{"compound": "aluminum-doped 4H-SiC with a doping concentration of 10^19.95 cm⁻³, grown at 2200 °C and anion share 1", "method": "VASP (PBEsol with hybrid band edges)", "remark": "in holes, at the solubility limit", "log₁₀(doping limit/cm⁻³)": 18.02}